At the GGA-PBEsol level, an isolated sheet of ordered GeS0.5Se0.5 shows an electron affinity of 3.4 eV. According to GGA-PBEsol, a (11-20) slab of trigonal Ga3P2As [P3m1] (d_slab = 5.8 Å) has an electron affinity of 5.0 eV. According to LDA, a (001) slab of monoclinic Al4GeO8 [C2/m] (d_slab = 15.1 Å) has an electron affinity of 4.8 eV. According to HSE06@PBE, a (001) slab of monoclinic ordered Si0.5Ge0.5 [C2/c] (11.1 Å slab, dangling bonds saturated with H) has an electron affinity of 3.4 eV. According to GGA-PBE, a (10-10) slab of hexagonal ZrSiC2 [P63mc] (d_slab = 5.7 Å) has an electron affinity of 2.9 eV. At the r²SCAN level, a (11-20) slab of trigonal ordered In0.5Al0.5P [P3m1] (d_slab = 18.0 Å) shows an electron affinity of 3.8 eV. At the HSE06@PBE level, a film with its surfaces parallel to the (10-10) planes of gallium monoarsenide (GaAs) (about 10 Å thick, with antimony in place of the outermost arsenic) shows an electron affinity of 3.7 eV. At the LDA level, a (100) slab of tetragonal BSbO4 [I-4] (d_slab = 7.2 Å) shows an electron affinity of 4.1 eV. In the lab, Al2O3 (phase not stated) shows an electron affinity of 1 eV. According to WC, a (100) slab of theta-aluminum(III) oxide (d_slab = 22.9 Å) has an electron affinity of 2.7 eV. At the HSE06@PBE level, the (0001) surface of alpha-quartz GeO2 [P3121] (7.6 Å film) shows an electron affinity of 5.1 eV. Experimentally, SnS (Pnma) has an electron affinity of 3.65 eV (single crystal, 300 K, XPS and IPES). At the LDA level, an isolated sheet of alpha-stannous sulfide (1L) shows an electron affinity of 3.5 eV. Experimentally, MgO (Fm-3m) has an electron affinity of 1 eV. According to GGA-PBEsol, a (110) slab of magnesium monoxide (MgO) (d_slab = 22.5 Å) has an electron affinity of 2.6 eV. At the r²SCAN level, a film with its surfaces parallel to the (110) planes of boron monoarsenide (BAs) (about 14 Å thick, with nitrogen in place of the outermost arsenic) shows an electron affinity of 4.5 eV. At the HSEsol level, neutral V(Se) (next to 1 Bi and 5 Sb) in a sheet of BiSb3Se2Te4 (20-atom simulation cell) shows an electron affinity of 4.2 eV. At the LAK level, a (001) slab of tetragonal YInN2 [I41/amd] (d_slab = 7.0 Å) shows an electron affinity of 3.7 eV. Experiment gives GaN (P63mc) an electron affinity of 4.1 eV. At the BLYP level, a (110) slab of beta-gallium mononitride (d_slab = 6.4 Å) shows an electron affinity of 4.1 eV.